Computed values

Crystal	Symmetry	Method	Magnetic moment per atom [μB per atom]
hexagonal LaPtIn	#189	r2SCAN	0.00
SnBrCl	Pnma	rev-vdW-DF2	0.00
cubic Ti3TaC4	#221	r2SCAN	0.00
tetragonal CsMnBr4	#127	r2SCAN+U+rVV10	0.00
trigonal K3NaW2O8	#164	r2SCAN	0.00
cubic YbIrH3	#221	r2SCAN	0.00
monoclinic CsInBr3	#14	r2SCAN+rVV10	0.00
tetragonal Rb2CoH5	#123	r2SCAN	0.00